DFT results

the reaction Rh(acac)(cod)* + O* → Rh(cyclo[CH2CH2CHCHCH2CHCHCH])(acac)* + OH* on Rh(211) (acac: acetylacetonate, cod: 1,5-cyclooctadiene) was studied in optB88-vdW//rev-vdW-DF2 (remark: this method puts whole depositions too far uphill; an adsorbate's ring lies on the surface, and has nearly left its metal), where its reaction energy (each species adsorbed separately) equals -0.93 eV.
The reaction BH2* + H* → BH* + H2(g) (elimination from an adsorbed fragment; the group's H leaves with the other site's H) at two neighbouring atoms of a step's edge (Si-BH2 and Si-H) on otherwise H-covered Si(001)-(2×1) with SB steps (nonrebonded) (4.73 nm² cell) was studied in HSE06-D3(BJ)//r²SCAN+rVV10 (remark: not checked against measurements; other bonds change too; the path's product lies well above the lowest), where its reaction energy (to the separated products) equals 2.47 eV, its reaction energy (to the adsorbed products, before desorption) equals 2.39 eV and its desorption energy of the gaseous product equals 0.08 eV.
Within RPBE//rev-vdW-DF2, the reaction Ta((CH3)3CN)(HN(CH3)2)(N(CH3)2)N* → Ta((CH3)3CN)(N(CH3)2)N* + HN(CH3)2* on N-terminated ε-TaN(10-11) (remark: this method puts whole depositions too far uphill) is found to have a reaction energy (each species adsorbed separately) of -0.60 eV.
Within r²SCAN+rVV10, the reaction Si-C + HCl → Si-Cl + H-C of one molecule with one Si-C bond in non-crystalline SiOCN with 11 atom % H (represented by Si40O40N18C10H14) (at one 2.02 Å bond picked as typical, with the attacked Si bonded to 2 O and 2 C, and the leaving C to 4 Si at angles of 100°, 110° and 122° to the bond) (remark: this method missed its lab check on reaction energies; the glass is a bond-switching model; other bonds change too) is found to have a reaction energy (from the free gas and the empty glass, negative if favourable) of -0.96 eV.
Within r²SCAN+rVV10//rev-vdW-DF2, the reaction Hf(N(CH3)2)(NH3)(Cp)* → Hf(N(CH3)2)(NH2)(Cp)* + H* on Hf/N-terminated HfN(100) (remark: this method puts whole depositions too far uphill) is found to have a reaction energy (each species adsorbed separately) of -2.05 eV.
The reaction BCl3 → BCl2* + Cl* (dissociative adsorption) on clean α-Al2O3(0001) surface (1.37 nm² cell) was studied in HSE06-D3(BJ)//r²SCAN+rVV10 (remark: not checked against measurements; the product has a lower form), where its reaction energy (from the separated reactants to the product) equals -2.19 eV.
Within r²SCAN+rVV10, the reaction La-O + HBr → La-Br + H-O of one molecule with one La-O bond in amorphous-phase La2Si2O7 (at one 2.41 Å bond picked for a low transition state, with the attacked La bonded to 7 O, and the leaving O to 1 Si and 2 La at angles of 97° and 121° to the bond) (remark: this method missed its lab check on reaction energies; a learned potential made the glass; other bonds change too; the search is unsure in glasses with a metal; the molecule falls apart with no barrier; the attacked bond doesn't fully break) is found to have a reaction energy (from the free gas and the empty glass, negative if favourable) of -1.42 eV.
Within RPBE//r²SCAN+rVV10, the etch step *OH + *OH → *O + H2O(g) (H2O forming from OH and a neighbouring OH; once the site has reacted with 2 HCl) on adsorbate-free IrO2(110) (1.20 nm² cell) (remark: not checked against measurements; its electronic state is in doubt; the initial surface may have a lower form) is found to have a reaction energy (to the adsorbed products, before desorption) of 1.35 eV.
The etch step *RuF2 + *F → RuF3(g) (the Ru is an adatom, and takes F from the terrace) on RuAl(110) at a terrace F density of 4.0 per nm² (1.00 nm² cell) was studied in RPBE//r²SCAN+rVV10 (remark: not checked against measurements; a structure isn't fully relaxed; its electronic state is in doubt; r2SCAN+rVV10's magnetism here may be an artefact; the open-shell product is less sure), where its reaction energy (to the separated products) equals 3.74 eV, its desorption energy of the gaseous product equals 2.96 eV and its desorption energy of the gaseous product (from its lowest adsorbed form found) equals 3.83 eV.
Within r²SCAN on r²SCAN+rVV10 geometries, the reaction Ta-N + H2 → Ta-H + H-N of one molecule with one Ta-N bond in amorphous-phase Ta3N5 (mean over 3 typical bonds) (remark: the same calculation in r2SCAN+rVV10 missed its lab check on reaction energies; a learned potential made the glass; the search is unsure in glasses with a metal; many such bonds gave no path; at some sites the attacked bond doesn't fully break) is found to have a reaction energy (from the free gas and the empty glass, negative if favourable) of 0.93 eV.
The reaction In-O + H2 → In-H + H-O of one molecule with one In-O bond in amorphous-phase In2O3 (lowest found in a search over such bonds) was studied in PBE0-D3(BJ) on r²SCAN+rVV10 geometries (remark: the same calculation in r2SCAN+rVV10 missed its lab check on reaction energies; a learned potential made the glass; the search is unsure in glasses with a metal; reducing the cations instead may be far more favourable; the attacked bond doesn't fully break), where its reaction energy (from the free gas and the empty glass, negative if favourable) equals -0.59 eV.
Within rev-vdW-DF2, the reaction cyclo[C(CH3)N(CH3)SiN(CH3)]* → SiN(C(CH3)(NCH3))(CH3)* on Co(0001) (remark: not checked against measurements) is found to have a reaction energy (each species adsorbed separately) of 0.01 eV.
The reaction GaCl3(g) → GaCl2* + Cl* (dissociative adsorption; GaCl2 goes to the In atom and Cl to the N atom) at two top atoms that face each other across a trough (bare In and bare N) on adsorbate-free InN(10-10) (1.61 nm² cell) was studied in HSE06-D3(BJ)//r²SCAN+rVV10 (remark: not checked against measurements; a carrier lies partly on the slab's underside; its electronic state is in doubt), where its reaction energy (from the separated reactants to the product) equals -1.24 eV.
the decomposition of SiClI* into SiI* and Cl* over Si/Ti-terminated TiSi2(131) in the C54 phase (lattice constants ordered a < b < c) was studied in rev-vdW-DF2 (remark: not checked against measurements), where its reaction energy (each species adsorbed separately) equals -0.54 eV.
Within RPBE//rev-vdW-DF2, the reaction Si2H6* → 2 SiH3* on Co/Si-terminated CoSi(100) precovered with 13.7 Si per nm² (1.17 nm² cell) (remark: not checked against measurements) is found to have a reaction energy (each species adsorbed separately) of -1.53 eV.
the reaction CpH* → (Cp)* + H* on Mo/Si-terminated tetragonal MoSi2(110) was studied in r²SCAN+rVV10//rev-vdW-DF2 (remark: not checked against measurements), where its reaction energy (each species adsorbed separately) equals 0.48 eV.
Within r²SCAN+rVV10//rev-vdW-DF2, the reaction Pt(CH3)2(CO)2* + O* → Pt(CH2)(CH3)(CO)2* + OH* on Pt(111) (remark: this method puts whole depositions too far uphill; a bond is so stretched that an adsorbate may be little more than its pieces; a ligand is bound by another atom than usual) is found to have a reaction energy (each species adsorbed separately) of -0.43 eV.
Within RPBE//r²SCAN+rVV10, the ligand transfer F* + AlCl(CH3)2 → CH3* + AlFCl(CH3), which hands CH3 to a top Mg atom (originally bonded to 5 F) on MgF2(110) (1.58 nm² cell) (remark: not checked against measurements; the product has a lower form) is found to have a reaction energy (from the separated reactants to the separated products) of 2.07 eV and a desorption energy of the gaseous product of 1.48 eV.
Within optB88-vdW//rev-vdW-DF2, the reaction SiH3CH3* → CH3* + SiH3* on Ni-terminated δ-Ni2Si(100) (axes b < a < c) precovered with 7.6 CH3 per nm² (1.05 nm² cell) (remark: not checked against measurements; the layer rearranges into a higher form than its reference, and a lower one may exist; the search may have missed a lower arrangement of the layer) is found to have a reaction energy (each species adsorbed separately) of 1.48 eV.
Within r²SCAN+rVV10//rev-vdW-DF2, the surface reaction CH3C* → CH2C* + H* on aluminum-terminated D023-ZrAl3(110) (remark: not checked against measurements) is found to have a reaction energy (each species adsorbed separately) of 0.09 eV.
Ir(100): cyclo[CCH(O)CH2CH2CHCHCH2CH2]* → cyclo[CCH(O)CH2CH2CCHCH2CH2]* + H* was studied in optB88-vdW//rev-vdW-DF2 (remark: not checked against measurements), where its reaction energy (each species adsorbed separately) equals -0.54 eV.
the reaction HMe-amd* → Me-amd* + H* on Al/Cu-terminated θ-CuAl2(101) (HMe-amd: N,N'-dimethylacetamidine, Me-amd: N,N'-dimethylacetamidinate) was studied in RPBE//rev-vdW-DF2 (remark: not checked against measurements), where its reaction energy (each species adsorbed separately) equals -0.33 eV.
Within PBE0-D3(BJ) on r²SCAN+rVV10 geometries, the reaction Na-O + H2 → Na-H + H-O of one molecule with one Na-O bond in amorphous-phase Na2Si2O5 (at one 2.34 Å bond picked for a low transition state and for a low product, with the attacked Na bonded to 4 O, and the leaving O to 1 Si and 3 Na at angles of 101°, 104° and 135° to the bond) (remark: the same calculation in r2SCAN+rVV10 missed its lab check on reaction energies; a learned potential made the glass; other bonds change too; the search is unsure in glasses with a metal; the attacked bond doesn't fully break) is found to have a reaction energy (from the free gas and the empty glass, negative if favourable) of 0.42 eV.
Within RPBE//r²SCAN+rVV10, the etch step (*Ge)2(*SiH)Ge• + Br2(g) → (*Ge)2(*SiH)GeBr + Br(g) (the dangling bond taking Br from Br2) on Si0.5Ge0.5(100)-2×1 with one H saturating the dangling bond of each dimer atom (1.22 nm² cell) (remark: not checked against measurements; one random arrangement of the alloy; other bonds change too; without the halogen atom's spin-orbit coupling) is found to have a reaction energy (from the separated reactants to the separated products) of -0.77 eV.